Al3 Hf2 Pt1 in Cmmm was studied in r2SCAN, where its lowest optical phonon at the zone centre (negative if imaginary) equals 86.67 cm⁻¹. La1 O3 Y1 in P$\bar{6}$m2 was studied in HSE06, where its volume equals 20 Å³/atom. Within PET-MAD-S 1.6 (machine-learned potential), CuHf3N4 in Pm-3m is found to have a lowest optical phonon at the zone centre (negative if imaginary) of 83.85 cm⁻¹. Within r2SCAN, Mg2 O6 Sc1 Ta1 in R3 (+1.5% biaxial strain in the (0001) plane, other dimensions held) is found to have an energy relative to the unstrained cell of 6.557 meV/atom and a mean in-plane stress, positive in tension of 6.182 GPa. Ca1 O1 S3 Y2 in Cm was studied in PBEsol, where its bulk modulus equals 63 GPa. Within r2SCAN, Ag1 In1 Te2 in R3m (remark: doubtful; metallic, and in good metals electrons carry most of the heat; the lattice part leaves out scattering by electrons, so may be too high) is found to have a lattice thermal conductivity along the c axis at 300 K of 0.845 W/(m K). When Ag1 In1 Te2 (chalcopyrite, I-42d) is measured, the thermal conductivity is 1.55 W/(m K). Ag1 S1 Se1 Y1 in Cmm2 (+2.25% uniaxial strain along [010], other dimensions held) was studied in PBEsol (remark: doubtful), where its mean electronic relative permittivity equals 8.990 and its long-wavelength refractive index (mean over directions) equals 2.998. Within r2SCAN, PtCoO$_2$ delafossite (+1.5% shear strain between [1-100] and [11-20]) is found to have a density of states within about 0.2 eV of the Fermi level of 0.118 states/eV per atom, a Drude plasma energy (mean over directions) of 4.824 eV, a resistivity times mean free path, ρλ (mean over directions) of 22.30 10⁻¹⁶ Ω m², an energy relative to the unstrained cell of 0.768 meV/atom and a shear stress of 1.641 GPa.